Computed values

We ran RPBE on rescaled r²SCAN geometries on nitrogen in an interstitial position (Nᵢ) in tetragonal intermetallic TiAl (space group P4/mmm) (most stable site, N next to 2 Al and 4 Ti, N taken from NH3 with release of H2) (remark: not checked against measurements; run without spin, though r2SCAN would give the crystal moments) and found that its solution energy (without zero-point energy) is -0.86 eV and its solution energy (with zero-point energy from r2SCAN) is -1.27 eV. When additional O adatom on Mo(110) already carrying 4.6 O atoms/nm² (1.75 nm² cell) is calculated with rev-vdW-DF2, the net Bader charge on the adsorbate is -1.03 e, the work function change on adsorption is 0.08 eV and the highest harmonic wavenumber of the adsorbate is 509 cm-1. We ran PBEsol on W (space group Im-3m) (in tension along [221], other stresses relaxed) and found that its true tensile stress (at 1% tensile strain) is 3.78 GPa, its true tensile stress (at 2.5% tensile strain) is 9.00 GPa, its true tensile stress (at 5% tensile strain) is 16.6 GPa, its true tensile stress (at 7.5% tensile strain) is 22.9 GPa, its true tensile stress (at 10% tensile strain) is 27.2 GPa and its true tensile stress (at 12.5% tensile strain) is 31.1 GPa. We ran r2SCAN on an O atom (bonded to 4 In; 2.67 Å from the defect) at an O vacancy (charge +2; the missing O was bonded to 2 In and 1 Ga; nearest metals In at 2.1 Å, Ga at 2.5 Å, In at 2.6 Å, In at 3.2 Å and In at 3.3 Å) in a-InGaO (In:Ga = 1:1) (remark: such values missed their lab check; a learned potential made the glass; includes a lasting rearrangement of the glass) and found that its quadrupole coupling C_Q of ¹⁷O is 2.80 MHz and its field-gradient asymmetry η is 0.46. We ran r²SCAN ΔSCF on r²SCAN+rVV10 geometries on a surface Al atom (bonded to 6 Ru and 3 Al, and to Cl of the adsorbate; level with the adsorbate-free surface's top heavy atom; one of 2 alike) beside reacted Cl2 (split into 2 × Cl (on Al and Ru)) on bare (110) face of RuAl (coverage 1.00 per nm²) (remark: its lab check passed, but had no case like this; its calibration, in a metal, may not carry over; other products may be lower) and found that its core-level Al 2p3/2 binding energy (from the Fermi level, calibrated to one measured line) is 72.32 eV. We ran transition-state theory on ωB97M-V//r²SCAN+rVV10 on the reaction [C4H12NSi]* + Ru(tmm)(CO)3 → [C4H12NSi]Ru(tmm)(CO)2* + CO (Ru(tmm)(CO)3 = tricarbonyl(trimethylenemethane)ruthenium) at a full inhibitor layer of bis(dimethylamino)dimethylsilane (bound by SiMe2(NMe2)2 + H* → SiC4H12N* + C2H7N; 3.1 per nm²), less one molecule per cell, on amorphous Ta2O5 with 4.7 OH per nm² (1.27 nm² cell, gas at 10 Pa) (remark: not checked against measurements; an unconfirmed saddle; one patch of a glass that a learned potential made; the slab has a lower form; with estimated vibrations) and found that its log10 of the net rate per site in s⁻¹, ignoring competing reactions (150 °C) is -16.9, its log10 of the net rate per site in s⁻¹, ignoring competing reactions (250 °C) is -13.8 and its log10 of the net rate per site in s⁻¹, ignoring competing reactions (350 °C) is -11.7. We ran LAK on r²SCAN geometries on gallium-doped Si₃Ge (P-4m2) with [Ga_Ge] = 1.5×10²¹ cm⁻³ (12.5% of that sublattice) (ordered alloy, periodic array of neutral dopants, at the undoped r2SCAN lattice, no spin-orbit coupling) (remark: the same calculation in HSE06 missed its lab check) and found that its optical effective mass along c (undoped host with as many holes in rigid bands) is 0.390 m_e and its optical effective mass perpendicular to c (undoped host with as many holes in rigid bands) is 0.388 m_e. We ran r2SCAN on an interstitial N2 molecule in amorphous InGaZnO4 of low density (5.24 g/cm³) (charge 0, as an N2 molecule, with N bonded to no metal, and N bonded to no metal) (remark: a learned potential made the glass) and found that its N-N bond length is 1.093 Å, its highest harmonic wavenumber of the defect's atoms, with the host held is 2417 cm-1 and its mean Bader charge of that N is -0.01 e. When an O atom (bonded to 4 In at 2.13 to 2.35 Å) in amorphous oxide with a metal composition of In:Ga:Zn = 3:1:1 (defect-free, quenched sample 1) is calculated with r2SCAN (remark: such values missed their lab check; a learned potential made the glass), the quadrupole coupling C_Q of ¹⁷O is 3.44 MHz and the field-gradient asymmetry η is 0.81. When surface-bound H₂ on (101̄1)-oriented hexagonal MoSi₂ with silicon termination is calculated with RPBE//rev-vdW-DF2 (remark: the same calculation in rev-vdW-DF2 missed its lab check), the adsorption energy (negative if bound) is 0.01 eV. We ran PBEsol (partly with r²SCAN force constants) + T-matrix and Boltzmann transport on substitutional beryllium on the germanium site (Be_Ge) in zinc-blende Ge₀.₅Si₀.₅ (ordered model, charge -2, no free-carrier scattering, 1e20 defects/cm³, 300 K, relaxation-time approximation) (remark: the same calculation in r2SCAN missed its lab check on dopants that give free carriers; from a small supercell, whose images affect the defect strongly; the real, disordered material conducts heat much less well) and found that its phonon frequency (below which 50% of the heat is carried) is 1.6 THz and its phonon mean free path (below which 50% of the heat is carried) is 820 nm. When interstitial Al in B4C (space group Cm) is calculated with G0W0 from r²SCAN + r²SCAN relaxation energies (remark: a lower state may be missing; a charge may not be stable; the host's gap may be too narrow; not converged with the cell's size; not checked against measurements), the transition level above valence band (+2/+1) is 1.54 eV. When gaseous W(PF3) (name: (trifluorophosphine)tungsten) is calculated with PBE0-D3(BJ)//ωB97X-D3(BJ) (remark: the singlet is spin-contaminated, so the true gap may differ much; a ground state's spin is unsure), the electronic energy of the singlet relative to the quintet is 0.53 eV. When the gas-phase dissociative electron attachment e⁻ + Cr(OH) → Cr⁻ + OH is calculated with CCSD(T)//ωB97X-D3(BJ) (remark: not checked against measurements), the thermochemical threshold energy at 0 K is 3.13 eV. When the gas-phase dissociative ionization e⁻ + RhCp(CO)(N2) → RhCp(CO) + N2⁺ + 2 e⁻ is calculated with ωB97M-V//ωB97X-D3(BJ) (remark: not checked against measurements; a ground state's spin is unsure), the thermochemical threshold energy at 0 K is 16.90 eV. We ran binary-encounter-Bethe (BEB) theory on Hartree-Fock orbitals with an ωB97M-V threshold on gaseous ZnMe(NC4H8) (name: methyl(pyrrolidino)zinc) (remark: not checked against measurements) and found that its electron-impact ionization rate coefficient (Maxwellian electrons, kT = 2 eV) is 7.2e-16 m³/s, its electron-impact ionization rate coefficient (Maxwellian electrons, kT = 3 eV) is 4.5e-15 m³/s, its electron-impact ionization rate coefficient (Maxwellian electrons, kT = 5 eV) is 2.5e-14 m³/s and its electron-impact ionization rate coefficient (Maxwellian electrons, kT = 10 eV) is 1.2e-13 m³/s. We ran r²SCAN-D4//PBE0-D3(BJ) on the gas-phase reaction SnMe3(NMe2) → SnMe3 + NMe2 (remark: not checked against measurements) and found that its bond dissociation enthalpy at 298 K is 236.7 kJ/mol. We ran r²SCAN + harmonic transition-state theory on V_O near the nitrided SiO₂/polar-face 4H-SiC interface (0.4 Å into the amorphous SiO2 from interface 1, the Si face, (0001), of 4H-SiC against nitrided SiO2, total charge 0, reaction: Si-Si + H2 → Si-H + H-Si) (remark: one path at one site in one model; may include a change elsewhere in the stack; only H's modes are counted; no tunnelling; not checked against measurements) and found that its kinetic isotope effect on the forward rate, hydrogen over deuterium (at 125 °C) is 1.9, its kinetic isotope effect on the forward rate, hydrogen over deuterium (at 400 °C) is 2.0, its kinetic isotope effect on the reverse rate, hydrogen over deuterium (at 125 °C) is 2.6 and its kinetic isotope effect on the reverse rate, hydrogen over deuterium (at 400 °C) is 1.9. When a shorted capacitor of polar (Pca21) Hf0.5Zr0.5O2 (001) between Mo(110) electrodes (8 cation planes thick, ordered alloy, at +2% biaxial strain, bcc Mo strained to fit the film, abrupt single-domain model, polarization counted from cubic fluorite, at the interface that the polarization points away from) is calculated with r²SCAN+rVV10 (remark: not checked against measurements), the distance from the film's outermost cations to the electrode's first plane is 2.75 Å, the buckling of the electrode's first plane is 0.28 Å, the Bader charge of the nearer half of the electrode is 2.97 e/nm², the mean Bader charge of the film's outermost O is -1.24 e and the greatest height of the film's O beyond its outermost cations is 1.47 Å. We ran rev-vdW-DF2 on the reaction TaH2(Cp)* → TaH2* + (Cp)* on N-terminated ε-TaN(10-11) (remark: this method missed its lab check; a much lower path may exist; DFT didn't follow the whole path) and found that its activation barrier from the adsorbed reactant is 1.67 eV. When acetylacetone (enol) adsorbed on bare Co(0001) (coverage 1.19 per nm², intact) is calculated with r²SCAN+rVV10 (remark: this method missed its lab check), the adsorption energy (negative if bound) is -1.37 eV. We ran LDA on perovskite SrTiO3 with 4 Ba for Sr in 8 formula units (one quasi-random cell, (001) film at -3% biaxial strain, space group P42mc, pseudocubic axes a ≤ b) (remark: the same calculation in PBEsol on the r2SCAN+rVV10 structure missed its lab check; for one orientation of the dopants) and found that its optical permittivity along a is 6.19, its optical permittivity along b is 6.19 and its optical permittivity along c is 5.32. We ran PBEsol ΔSCF on r²SCAN+rVV10 geometries on a surface Co atom (bonded to 7 Si, and to Si of the adsorbate; 0.4 Å below the adsorbate-free surface's top heavy atom) beside reacted SiMeCl3 (split into CH3Cl2Si (on Co and Si) and Cl (on Co and Si)) on clean Si-Co-Si trilayer-terminated CoSi₂(111) (coverage 0.91 per nm²) (remark: its lab check passed, but had no case like this; its calibration, in a metal, may not carry over; other products may be lower) and found that its core-level Co 2p3/2 binding energy (from the Fermi level, calibrated to one measured line) is 778.83 eV. We ran PBEsol + Landauer transport on the Σ3 (221̄)‖(001)[11̄0] asymmetric tilt grain boundary in CsCl-type RhAl (remark: the same calculation in r2SCAN missed its lab check on pure metals' clean boundaries) and found that its specific resistance is 3.68 fΩ m², its mean electron reflection probability (incident from the (22-1) grain) is 60.5 %, its mean electron reflection probability (incident from the (001) grain) is 64.7 % and its Landauer conductance per area is 0.1699 ×10¹⁵ S/m². We ran r²SCAN+rVV10 on the reaction O-[C3H9Si]* + Hf(NMe2)4 → O-Hf(NMe2)3* + [C3H9Si]NMe2 (Hf(NMe2)4 = tetrakis(dimethylamido)hafnium) at a full inhibitor layer of (dimethylamino)trimethylsilane (bound by SiMe3(NMe2) + H* → SiC3H9* + C2H7N; 2.0 per nm²), less one molecule per cell, on beta-Si₃N₄ (0001) with 6.0 OH and 6.0 NH groups per nm² (1.50 nm² cell) (remark: not checked against measurements; the separated products may be too high; the slab has a lower form) and found that its reaction energy (from the separated reactants to the separated products) is -0.65 eV. We ran r²SCAN-D4//ωB97X-D3(BJ) on the exchange reaction GeH₄(g) + Zn(C₂H₅)₂(g) → GeH₃CH₂CH₃(g) + ZnH(C₂H₅)(g) (remark: not checked against measurements) and found that its reaction enthalpy at 298 K is -9.1 kJ/mol. We ran HSE06 on an O vacancy near the interface of SiO2 on the polar faces of GaN (1.4 Å into the amorphous SiO2 from interface 2, the N face, (000-1), of GaN against SiO2, at a site bonded to 2 Si) (remark: one site in one model; a metastable level; this method missed its lab check) and found that its transition level above valence band of GaN (+1/0) is 1.28 eV, its transition level below conduction band of GaN (+1/0) is 1.93 eV, its transition level above valence band of amorphous SiO2 (+1/0) is 2.33 eV and its transition level below conduction band of amorphous SiO2 (+1/0) is 5.15 eV. We ran r²SCAN+rVV10//rev-vdW-DF2 on the reaction Ru(acac)3(g) + 24 H2O(g) → Ru(s) + 15 CO2(g) + 69/2 H2(g) (acac: acetylacetonate) (remark: this method missed its lab check, putting depositions too far uphill) and found that its electronic reaction energy is 15.95 eV, its reaction free energy with each gas at 1 bar (200 °C) is -3.43 eV, its reaction free energy with each gas at 1 bar (300 °C) is -6.15 eV and its reaction free energy with each gas at 1 bar (400 °C) is -8.97 eV. When molybdenum in an interstitial position (Moᵢ) in alpha-Al₂O₃ is calculated with HSE06 (remark: the guest may have taken a host atom's site), the distance from the Mo atom to its nearest neighbour, O (charge +5) is 1.81 Å, the distance from the Mo atom to its nearest neighbour, O (charge +4) is 1.88 Å and the distance from the Mo atom to its nearest neighbour, O (charge +3) is 2.00 Å. We ran r²SCAN with HSE06 band edges on substitutional tin on the yttrium site (Sn_Y) in rhombohedral YOF (space group R3̄m) (remark: a further charge may be stable; this method missed its lab check) and found that its highest stable charge is 1 e and its lowest stable charge is -1 e. When the ionizing electron–W(CO)₂ collision producing W(CO) + CO⁺ + 2e in the gas phase is calculated with B2GP-PLYP-D3(BJ)//ωB97X-D3(BJ) (remark: not checked against measurements; a ground state's spin is unsure), the thermochemical threshold energy at 0 K is 16.60 eV. When polar orthorhombic (Pca21) Hf0.5Zr0.5O2 with Y on 6.25% of the cation sites and compensating vacancies on 1.56% of the O sites ((001) film at +2% biaxial strain, one quasi-random Hf15Zr15Y2O63 cell, single domain, axis 1 the long one and 3 along the polarization as counted from fluorite) is calculated with r²SCAN+rVV10 (remark: not checked against measurements), the elastic constant C44 is 82 GPa, the elastic constant C55 is 65 GPa and the elastic constant C66 is 97 GPa.